First-principles data

compound	symmetry	case	theory	remark	result
the reaction CH3CH(CH3)OH* → CH3CH(CH2)OH* + H* on Ru(0001) precovered with 1.9 (Cp) per nm²	-	1.59 nm² cell	optB88-vdW//rev-vdW-DF2	the same calculation in rev-vdW-DF2 missed its lab check on clean surfaces' barriers; any barrier to entering the layer is left out	energy of the activated complex relative to the reactant in the gas phase 0.02 eV
amorphous InGaZnO4 surface with 6.9 OH groups per nm²	-	band of the Ga-O stretch of OH bonded to Ga (one mode per cell) at the reacting site before the step O-H* + O-SiMe2(NMe2)* → (O)2SiMe2* + HNMe2 (earlier: SiMe2(NMe2)2 binds at O-H and loses NMe2 as HNMe2), supercell cross-section 1.2 nm²	r²SCAN+rVV10	such values missed their lab check in r2SCAN+rVV10; one small patch, and a learned potential made the glass	harm. freq. 620 1/cm
MgZnO2	#26	molybdenum interstitial (Mo_i), atomically ordered alloy	DFT-r2SCAN	the spin is unsure; a lower state may be missing; this charge state isn't settled	local magnetic moment on the Mo atom in charge state +5, within its PAW sphere 0.83 μB; local magnetic moment on the Mo atom in charge state +3, within its PAW sphere 0.92 μB; local magnetic moment on the Mo atom in charge state +2, within its PAW sphere 1.62 μB
HfZrO4	#4	lithium interstitial (Li_i), atomically ordered alloy, growth limit most favourable to defect formation, lithium chemical potential of -0.61 eV measured from the element	r²SCAN with HSE06 band edges	a lower state may be missing; not checked against measurements	formation energy at the VBM for charge state +1 -2.80 eV; formation energy with the Fermi level at midgap 0.05 eV
the reaction CH3CHCHC* → CH2CHCHC* + H* on Rh(100)	-	-	rev-vdW-DF2	-	C-H bond length in the transition state (breaking bond) 1.53 Å; ν‡ (magnitude of the imaginary frequency, fixed slab) 807 1/cm; net Bader charge on the adsorbate in the activated complex -0.42 e; zero-point vibrational energy correction to the forward reaction barrier -0.19 eV
α-cristobalite SiO2(101) with 4.9 single silanols per nm²	-	band of the antisymmetric N-C stretch of CH3 bonded to N (mixed with the rock of CH3 bonded to N; one mode per cell) at the reacting site before the step O-Hf(C5H5)(NMe2)(OH)* + H2O → O-Hf(C5H5)(OH)2* + HNMe2 (earlier: HfCp(NMe2)3 binds at O-H and loses NMe2 as HNMe2, then H2O replaces the grafted group's NMe2 with OH, releasing HNMe2), 1.6 nm² cell	r²SCAN+rVV10	not checked against measurements	IR band intensity per simulation cell (electric field along the surface normal) 0.3 km/mol
F diffusion into the Cu(100) surface	-	the most weakly bound atom of an adsorbed layer of 5.1 F atoms/nm² (3 per cell), with the others left on the surface, from its most stable site on the surface to that 2.15 to 4.3 Å deep	r²SCAN+rVV10 + harmonic transition-state theory on rescaled rev-vdW-DF2 geometries and vibrations	not checked against measurements; a lower route may have been missed; the saddle leads to a state with another adatom moved	log10 of the rate coefficient in 1/s at 200 °C -24.1; log10 of the rate coefficient in 1/s at 300 °C -17.8; log10 of the rate coefficient in 1/s at 400 °C -13.3
surface-fluorinated monoclinic HfO2(001) bearing 7.6 bridging fluorine atoms per square nanometer	-	C atom (bonded to 3 H and Si; one of 5 alike) of intact adsorbed SiMe3(NHSiMe3), surface coverage 0.95 nm⁻²	r²SCAN on r²SCAN+rVV10 geometries	one of several forms of this termination; the surface is metastable, as it has a lower form	Bader atomic charge q(C) in the electronic ground state -0.73 e; net Bader charge of the core-ionized carbon atom, core-hole charge included -1.37 e; screening electrons gained by the adsorbate with the core hole (Bader count, which overstates charge transfer) 0.07; initial-state ΔBE(C 1s) range across like atoms (max − min) 0.45 eV
amorphous In-Ga-Zn-O (In:Ga:Zn = 5:1:3)	-	O atom (bonded to 3 In and 1 Zn; 3.81 Å from the defect) at two interstitial H from a split H2 (charge 0; as one H on metal and a hydroxyl; the metals nearest to either H are Zn at 1.7 Å, Zn at 2.0 Å, In at 2.5 Å, In at 2.6 Å and In at 2.6 Å)	DFT-r2SCAN	not checked against measurements; a learned potential made the glass; with the core hole its sign may differ	O 1s XPS binding energy shift (initial-state approximation) referenced to the mean of all O sites in the defect-free film -0.30 eV; O 1s binding energy shift without final-state effects, relative to the same atom in the absence of the defect 0.07 eV
WO3 with an amorphous structure	-	reaction W-O + HF → W-F + H-O of one molecule with one W-O bond, attack on W bonded to 6 O, cleaving one typical 1.93 Å bond to O that bridges 2 W at 109°	r²SCAN+rVV10	barely checked against measurements; a learned potential made the glass; its cells are open ones, with large voids; probably about 0.2 eV too low, to judge by coupled cluster on molecules; the search is unsure in glasses with a metal; the attacked bond doesn't fully break	TS energy (relative to the isolated molecule and bare glass) 0.34 eV; activation energy relative to the molecule's lowest-energy state next to the bond 0.82 eV
wet-chemical oxidation of the Ge–Ge bond in the germanium model Ge(GeH3)3-GeH3 with aqueous H2O2 as the oxidant	-	oxidation in a single elementary step, 1 molar etchant, 3 more waters included explicitly	PBE0-D3(BJ)/SMD//B3LYP-D4	this method missed its lab check; the change with temperature is unreliable; another saddle is lower in this method; ωB97M-V's barriers for Ge and SiGe are far above those from measured etch rates	log10 of the Eyring rate constant per bond (s⁻¹) at 80 °C and 1 M etchant -13.1
indium zinc oxide (amorphous, 2 In per 1 Zn)	-	O atom (bonded to 4 In; 2.96 Å from the defect) at interstitial H (charge +1; as a hydroxyl; nearest metals In at 2.6 Å, In at 2.7 Å, In at 2.7 Å, Zn at 2.8 Å and In at 2.9 Å)	LAK on r²SCAN geometries	such values missed their lab check; a learned potential made the glass; includes a lasting rearrangement of the glass	C_Q(¹⁷O) 2.50 MHz
AlN(0001) with 0.75 F per top-layer Al atom	-	surface Al atom (bonded to 3 N, and to C of the adsorbate; 1.9 Å below the adsorbate-free surface's top heavy atom) beside intact adsorbed SiMe3(NMe2), surface coverage 1.00 nm⁻²	r²SCAN on r²SCAN+rVV10 geometries	the slab has an unscreened polarization field; a bond of the surface opens	Bader atomic charge q(Al) in the electronic ground state 2.40 e; net Bader charge of the core-ionized aluminum atom, core-hole charge included 2.61 e
w-AlN:(Si,C) with Si substituting 2.08% of cations and C substituting 2.08% of anions	-	stress-free, one Al47SiCN47 SQS, homogeneous ferroelectric reversal along the path through the layered-hexagonal nonpolar reference	DFT-PBEsol	the same calculation in r2SCAN+rVV10 missed its lab check; real films switch at far lower fields	intrinsic E_c from the steepest slope of the path (forward) 27.9 MV/cm; homogeneous-switching coercive field from the path's steepest slope, backward 28.0 MV/cm
corundum (Al2O3)	-	nickel interstitial (Ni_i), total magnetic moment 0 μB for q = 0 and 1 μB for q = -1	DD-r²SCAN	one charge is never the lowest (negative U)	mass-weighted displacement ΔQ between charge states 0 and -1 4.18 amu^½ Å; max. atomic displacement, 0/-1 0.55 Å
bare cubic TaN(100), distorted	-	surface Ta atom (bonded to 5 N, and to O of the adsorbate; 0.5 Å below the adsorbate-free surface's top heavy atom; one of 4 alike) beside intact adsorbed Ti(OiPr)4, coverage 0.65 per nm²	r²SCAN on r²SCAN+rVV10 geometries	the thin slab distorts; the surface is metastable, as it has a lower form	Bader atomic charge q(Ta) in the electronic ground state 1.92 e; net Bader charge of the core-ionized tantalum atom, core-hole charge included 1.45 e; initial-state ΔBE(Ta 4f7/2) range across like atoms (max − min) 0.33 eV
cubic Y2O3	-	lanthanum interstitial (La_i), lowest-energy structure on the migration pathway	DFT-PBEsol	not checked against measurements	defect relaxation volume in charge state +3 at E_F = E_VBM 17.8 Å3; relaxation volume in charge state +3 with the Fermi level at the conduction band minimum 30.1 Å3
C	#227	substitutional beryllium dopant complexed with a substitutional oxygen dopant (BeC–OC), total magnetic moment 0 μB for q = 0 and 1 μB for q = -1	DFT-r2SCAN	such values missed their lab check	luminescence band width at 0 K for capture of a hole by the defect with charge -1 0.31 eV
H-terminated Si(100)-(2×1) (one H per dimer atom)	-	C atom (in C4H12N2Sb; bonded to 3 H and N; one of 4 alike) of the adsorbed product of the step Si-H* + Sb(NMe2)3 → Si-Sb(NMe2)2* + HNMe2, surface coverage 0.85 nm⁻²	r²SCAN ΔSCF on r²SCAN+rVV10 geometries	not checked against measurements; the product may have lower forms; less sure, as electrons probably drifted into a level that the hole pulls down	core-level C 1s binding-energy shift (relative to C bonded to 3 H and N in gaseous Sb(NMe2)3) -0.93 eV; final-state (screening) part of the C 1s shift (relative to C bonded to 3 H and N in gaseous Sb(NMe2)3) -1.35 eV
ZrCp(NMe2)3 adsorbed on fluorinated anatase TiO2(101), with 5.2 terminal F and 5.2 bridging F per nm²	-	molecularly adsorbed at 0.86 per nm²	RPBE-D3//r²SCAN+rVV10	not checked against measurements; its spin isn't that in which it was relaxed; the gap nearly closes, so it's sensitive to the cell and method	E_slab+ads − E_slab − E_ads,free -1.57 eV
Si-H bond breaking by aqueous OH⁻ etchant on silicon (Si(SiH3)3-H cluster model)	-	no further explicit waters, etchant at 1 mol/L, associative path	PBE0-D3(BJ)/SMD//B3LYP-D4	this method missed its lab check; with so few waters the separated reactants lie too high, so the etchant seems too reactive	complexation free energy at 25 °C (reactant complex minus separated reactants) 17.7 kJ/mol; ΔG(separated reactants → intermediate adduct) at 25 °C -17.2 kJ/mol; G(TS2) − G(separated reactants) for the Si–H bond-breaking and H-transfer step at 25 °C 27.8 kJ/mol; Gibbs free energy of the product complex relative to the separated reactants at 25 °C -66.9 kJ/mol
Sn_Mo defect at a depth of 2.3 Å in Mo/Si-terminated tetragonal MoSi2(110)	-	-	r²SCAN+rVV10 on rescaled rev-vdW-DF2 geometries	the same calculation in rev-vdW-DF2 missed its lab check on pure metals	ΔE_sub for host + α-Sn(s) → Sn-substituted host + Mo(s) 5.10 eV; E_seg (vs. equivalent site 4.6 Å deep, negative when this site is preferred) -0.98 eV
m-ZrO2	-	calcium dopant on a zirconium site complexed with a hydrogen interstitial (Ca_Zr–H_i), most stable geometry for each charge state	DFT-HSE06	not checked against measurements	P_min (q = -1, E_F at VBM), lowest principal value of the elastic dipole tensor P_ij (P > 0 for expansion) 5.2 eV; intermediate principal value of the elastic dipole tensor (positive = expansive) for charge state -1, Fermi level at the VBM 7.7 eV; maximum principal elastic dipole, charge -1, E_F − E_VBM = 0 (positive for expansion) 16.1 eV
amorphous SiO2 with one OH group per six Si atoms (Si36O75H6 model)	-	reaction Si-O + HBr → Si-Br + H-O of one molecule with one Si-O bond, reaction product at one 1.63 Å bond chosen for a low-energy saddle point, where the attacked Si had 4 O neighbours and the leaving O had 2 Si, its other bond lying at 136° to this one	r²SCAN+rVV10	the glass is a bond-switching model	separation between the Si under attack and the departing O 2.25 Å; Si–Br distance (attacked atom to the molecule's Br) 2.25 Å; interatomic distance between the reacting molecule's Br and the migrating H 2.33 Å; distance between the leaving-group oxygen and the transferring hydrogen 0.97 Å
Ge3N4	P63/m	β-Si3N4-type structure, in shear on (01-10) along [0001], other stresses relaxed	DFT-r2SCAN	-	d(Ge–N) of the most stretched bond at shear strain γ = 17.5% 1.870 Å; d(Ge–N) of the most stretched bond at shear strain γ = 21% 1.891 Å; d(Ge–N) of the most stretched bond at shear strain γ = 22.8% 1.919 Å
AuAl2	#225	antimony dopant on an aluminum site (SbAl)	PBEsol on r²SCAN geometries	not checked against measurements	Sb impurity formation energy, referenced to bulk Sb and bulk Al 1.24 eV
indium gallium oxide (amorphous, 1 In per 5 Ga)	-	In atom (bonded to 5 O at 2.08 to 2.13 Å), sample 7, generated by quenching, no defect introduced	r²SCAN with semicore states	such values missed their lab check, which had only other elements; a learned potential made the glass	nuclear quadrupole interaction constant C_Q(¹¹⁵In) 180 MHz
TiC	Fm-3m	interstitial Ir	DFT-r2SCAN	not checked against measurements; it pushes an atom of C off its site	solution energy of Ir relative to bulk Ir 7.81 eV
amorphous In-Ga oxide (In:Ga = 2:1)	-	O atom (bonded to 3 In; to 4 In without the defect; 3.63 Å from the defect) at an O vacancy (charge +2; the missing O was bonded to 2 In and 2 Ga; nearest metals Ga at 2.3 Å, Ga at 2.3 Å, In at 2.4 Å, In at 2.4 Å and In at 3.6 Å)	HSE06 on r²SCAN geometries	such values missed their lab check; a learned potential made the glass	C_Q(¹⁷O) 4.22 MHz
dissociation of aqueous [Ru(C2O4)(H2O)4] into H⁺ and [Ru(C2O4)(OH)(H2O)3]⁻	-	ligand, in any protonation state: oxalate	PBE0-D3(BJ)/SMD//B3LYP-D4 with no outer waters and a literature proton hydration energy	the same calculation in ωB97M-V/SMD missed its lab check; the method's mean absolute error on like measurements is 4.1 log units	ionisation constant pKa at 25 °C 13.6
amorphous In-Ga-Zn oxide (In:Ga:Zn = 10:1:1)	-	O atom (bonded to 4 In at 2.11 to 2.24 Å), defect-free, quenched sample 7	LAK on r²SCAN geometries	such values missed their lab check; a learned potential made the glass	C_Q(¹⁷O) -2.20 MHz
amorphous In-Ga-Zn-O (In:Ga:Zn = 2:1:2)	-	O atom (neighbours Zn at 1.90 Å (which has 3 O), Zn at 1.99 Å (4 O), Zn at 2.03 Å (5 O), In at 2.40 Å (5 O); 2.14 Å from the defect) at an O vacancy with one H 3.8 Å away (charge 0; as H on metal; the missing O was bonded to 2 In and 1 Zn; the metals nearest to the vacant site are Zn at 1.6 Å, Ga at 1.8 Å, Zn at 2.2 Å, Zn at 3.1 Å and In at 3.1 Å)	LAK on r²SCAN geometries	not checked against measurements; a learned potential made the glass; this form is never the stable one in HSE06	¹⁷O Fermi contact term -33.7 MHz; smallest-magnitude ¹⁷O A-tensor principal component -23.0 MHz; oxygen-17 principal hyperfine parameter A of intermediate magnitude -23.3 MHz; largest-magnitude principal value of the ¹⁷O hyperfine tensor -54.9 MHz